Computed values

AlRu in Pm-3m, aluminum antisite on the ruthenium site
functional: PBEsol + dilute-defect thermodynamics with r2SCAN vibrations
remark: not checked against measurements; uses lower magnetic states in which it wasn't relaxed
lg cd at thermal equilibrium, 400 °C, stoichiometric material, cd per lattice site: -8.1
log10 of the equilibrium defect concentration per lattice site at 400 °C with 0.2 at.% excess Al: -2.7
log10 of the equilibrium defect concentration per lattice site at 400 °C with 0.2 at.% excess Ru: -13.4

NiAl3 in Pnma, aluminum antisite on the nickel site
functional: PBEsol + dilute-defect thermodynamics with r2SCAN vibrations
remark: not checked against measurements
lg cd at thermal equilibrium, 400 °C, stoichiometric material, cd per lattice site: -11.3
log10 of the equilibrium defect concentration per lattice site at 400 °C with 0.2 at.% excess Al: -5.1
log10 of the equilibrium defect concentration per lattice site at 400 °C with 0.2 at.% excess Ni: -16.0

W5Si3 in I4/mcm, tungsten vacancy, site of multiplicity 16 and site symmetry m..
functional: r2SCAN + dilute-defect thermodynamics with r2SCAN vibrations
remark: this method missed its lab check on diffusion in compounds
lg cd at thermal equilibrium, 400 °C, stoichiometric material, cd per lattice site: -10.0
log10 of the equilibrium defect concentration per lattice site at 400 °C with 0.2 at.% excess Si: -7.7
log10 of the equilibrium defect concentration per lattice site at 400 °C with 0.2 at.% excess W: -10.9

Mo3Si in Pm-3n, silicon antisite on the molybdenum site
functional: RPBE + dilute-defect thermodynamics with r2SCAN vibrations
remark: not checked against measurements
lg cd at thermal equilibrium, 400 °C, stoichiometric material, cd per lattice site: -11.0
log10 of the equilibrium defect concentration per lattice site at 400 °C with 0.2 at.% excess Mo: -19.4
log10 of the equilibrium defect concentration per lattice site at 400 °C with 0.2 at.% excess Si: -2.7

Ta2Si in I4/mcm, tantalum antisite on the silicon site
functional: RPBE + dilute-defect thermodynamics with r2SCAN vibrations
remark: not checked against measurements
lg cd at thermal equilibrium, 400 °C, stoichiometric material, cd per lattice site: -22.6
log10 of the equilibrium defect concentration per lattice site at 400 °C with 0.2 at.% excess Si: -36.7
log10 of the equilibrium defect concentration per lattice site at 400 °C with 0.2 at.% excess Ta: -2.8

Al2Sc in Fd-3m, Al vacancy
functional: RPBE + dilute-defect thermodynamics with r2SCAN vibrations
remark: the same calculation in r2SCAN missed its lab check on diffusion in compounds
lg cd at thermal equilibrium, 400 °C, stoichiometric material, cd per lattice site: -9.6
log10 of the equilibrium defect concentration per lattice site at 400 °C with 0.2 at.% excess Al: -11.7
log10 of the equilibrium defect concentration per lattice site at 400 °C with 0.2 at.% excess Sc: -7.4

Al4Ca in I4/mmm, Al on Ca's site
functional: RPBE + dilute-defect thermodynamics with r2SCAN vibrations
remark: not checked against measurements
lg cd at thermal equilibrium, 400 °C, stoichiometric material, cd per lattice site: -5.6
log10 of the equilibrium defect concentration per lattice site at 400 °C with 0.2 at.% excess Al: -2.7
log10 of the equilibrium defect concentration per lattice site at 400 °C with 0.2 at.% excess Ca: -18.7

WAl5 in P6_322, tungsten vacancy
functional: PBEsol + dilute-defect thermodynamics with r2SCAN vibrations
remark: the same calculation in r2SCAN missed its lab check on diffusion in compounds
lg cd at thermal equilibrium, 400 °C, stoichiometric material, cd per lattice site: -15.0
log10 of the equilibrium defect concentration per lattice site at 400 °C with 0.2 at.% excess Al: -8.5
log10 of the equilibrium defect concentration per lattice site at 400 °C with 0.2 at.% excess W: -21.7

Mo5Si3 in I4/mcm, molybdenum vacancy, Wyckoff multiplicity 4, site symmetry -42m
functional: PBEsol + dilute-defect thermodynamics with r2SCAN vibrations
remark: the same calculation in r2SCAN missed its lab check on diffusion in compounds
lg cd at thermal equilibrium, 400 °C, stoichiometric material, cd per lattice site: -9.4
log10 of the equilibrium defect concentration per lattice site at 400 °C with 0.2 at.% excess Mo: -11.8
log10 of the equilibrium defect concentration per lattice site at 400 °C with 0.2 at.% excess Si: -7.0

AlCu in C2/m, aluminum antisite on the copper site, Wyckoff multiplicity 4, site symmetry m, lowest such form found, β = 125°
functional: RPBE + dilute-defect thermodynamics with r2SCAN vibrations
remark: not checked against measurements
lg cd at thermal equilibrium, 400 °C, stoichiometric material, cd per lattice site: -4.1
log10 of the equilibrium defect concentration per lattice site at 400 °C with 0.2 at.% excess Al: -3.4
log10 of the equilibrium defect concentration per lattice site at 400 °C with 0.2 at.% excess Cu: -4.6

Al3Ni5 in Cmmm, aluminum vacancy, mult. 2, site sym. mmm, cell with a < b
functional: PBEsol + dilute-defect thermodynamics with r2SCAN vibrations
remark: the same calculation in r2SCAN missed its lab check on diffusion in compounds
lg cd at thermal equilibrium, 400 °C, stoichiometric material, cd per lattice site: -12.2
log10 of the equilibrium defect concentration per lattice site at 400 °C with 0.2 at.% excess Al: -13.0
log10 of the equilibrium defect concentration per lattice site at 400 °C with 0.2 at.% excess Ni: -11.4

Ti5Si3 in P6_3/mcm, titanium vacancy, site of multiplicity 4 and symmetry 3.2
functional: RPBE + dilute-defect thermodynamics with r2SCAN vibrations
remark: the same calculation in r2SCAN missed its lab check on diffusion in compounds
lg cd at thermal equilibrium, 400 °C, stoichiometric material, cd per lattice site: -17.8
log10 of the equilibrium defect concentration per lattice site at 400 °C with 0.2 at.% excess Si: -12.9
log10 of the equilibrium defect concentration per lattice site at 400 °C with 0.2 at.% excess Ti: -20.9